| compound | symmetry | theory | remark | result |
|---|---|---|---|---|
| MoCu3Te4 | P-43m | r²SCAN | doubtful: a missing or small moment may come from starting with too little spin, or none | mean density of states in a window of roughly ±0.2 eV centred on E$_F$ 0.792 states/eV per atom |
| NbRu$_2$Ag | P4/mmm | optB88-vdW | - | mean density of states in a window of roughly ±0.2 eV centred on E$_F$ 0.984 states/eV per atom; ⟨v$_F$⟩ 3.472 10⁵ m/s |
| Ru$_9$Al | P$\bar{6}$m2 | MS1 | - | mean density of states in a window of roughly ±0.2 eV centred on E$_F$ 0.747 states/eV per atom |
| VCu$_3$ | Fm$\bar{3}$m | LDA | - | mean density of states in a window of roughly ±0.2 eV centred on E$_F$ 0.518 states/eV per atom; ⟨v$_F$⟩ 2.891 10⁵ m/s |